First-principles data

cubic Ag₃TaTe₄ (P4̄3m), (100) facet
functional: DFT-r2SCAN
remark: may be polar
specific surface energy: 0.38 J m-2

trigonal Ca₂C₃H₃IBr₃ (P3̄)
functional: DFT-r2SCAN
V/N: 21.8 Å3/atom

trigonal Ru₃Pt (P3̄m1)
functional: DFT-r2SCAN
D_calc: 14.83 g cm⁻³
energy above the convex hull of competing phases: 41 meV atom⁻¹
E_coh: 6.12 eV per atom
N(EF): 1.01 per eV per atom

monoclinic Mn₃Pd₆Bi (C2/m)
functional: DFT-r2SCAN
V/N: 15.9 Å3/atom

Cs3NaPt2Te6 (C2/m)
functional: r2SCAN+rVV10
calculated electronic band gap: 0.61 eV

trigonal Ta₂NbB₆ (P3̄m1)
functional: DFT-r2SCAN
net magnetization: 0.00 μB/atom

Hf7C5Bi4 (P-3m1), (0001) surface, slab: large
functional: RPBE
RPBE-calculated chlorine adsorption energy ΔE_Cl*: 0.40 eV

trigonal K₂Sc₆Te₉ (P3̄m1)
functional: r2SCAN+rVV10
D_calc: 4.84 g cm⁻³
energy above the convex hull of competing phases: 14 meV atom⁻¹
E_coh: 4.37 eV per atom
N(EF): 0.25 per eV per atom

hexagonal Ba₃CrN₃ (P6₃/m)
functional: DFT-r2SCAN
surface energy γ of the lowest-energy face in its most stable termination: 0.50 J m-2
electron work function for the energetically most favorable surface orientation and termination: 2.41 eV

Zr2Co3Sn2 (P-4m2)
functional: DFT-r2SCAN
remark: the magnetic order is undecided
max. atomic moment: 1.48 μ_B
magnetization: 0.00 T
absolute value of the spin polarization at EF: 0.00 %
energy by which FM order is favored over the best competing order: -1 meV per magnetic atom

orthorhombic ScTi₂N (Cmmm)
functional: DFT-r2SCAN
calculated electronic band gap: 0.00 eV

monoclinic Ca₃V₂O₈ (C2/m)
functional: r2SCAN (on a learned potential's structures, which DFT didn't relax again where its forces were small, with any size correction from that potential's own relaxations)
remark: here with no correction for the supercell's size
copper interstitial migration energy along the most favorable pathway: 0.52 eV

Na2Tl5Ag3Mg2Hg2S14 (C222)
functional: DFT-r2SCAN
energy above the convex hull of competing phases: 32 meV atom⁻¹

tetragonal AlTi₁₄NbO₃₂ (I4̄m2), non-spin-polarized
functional: r2SCAN+U
D_calc: 3.93 g cm⁻³

trigonal MgV₂O₆ (P3̄)
functional: DFT-HSE06
calculated smallest valence-to-conduction band separation at the same k-point: 4.09 eV

tetragonal BaCaSi (P4/nmm)
functional: r2SCAN+rVV10
K0: 33 GPa